First-principles data

## ZrAuCu4 (space group F-43m), neutral vacancy on the Cu sublattice (VCu), 24-atom host supercell
DFT-r2SCAN results
mean outward shift of the defect site's first shell of neighbours: -0.066 Å
largest shift of a host atom: 0.077 Å

## NbMoAg2Al4 (space group Pmm2), neutral vacancy on the Al sublattice (VAl) (site 4 of 4), 32-atom host supercell
DFT-r2SCAN results
mean outward shift of the defect site's first shell of neighbours: -0.031 Å
largest shift of a host atom: 0.278 Å